First-principles data

According to HSE06 ΔSCF on r2SCAN+rVV10 geometries, a Zr atom (bonded to 4 Cl, and to 2 O of the surface) of intact adsorbed ZrCl4 on HfO2(-111) (monoclinic, clean surface) (areal coverage of 0.76 per square nanometer) (remark: not checked against measurements; partly dissociated, with a bond stretched by over 18%; less sure for a transition metal in a compound) has a core-level Zr 3d5/2 binding-energy shift (relative to Zr bonded to 4 Cl in gaseous ZrCl4) of -1.77 eV.
According to RPBE-D3//r2SCAN+rVV10, dicobalt hexacarbonyl tert-butylacetylene adsorbed on Si(100)-(2×1), with one H on each dimer atom (coverage 0.42 per nm², intact) (remark: not checked against measurements) has an adsorption energy (negative if bound) of -0.56 eV.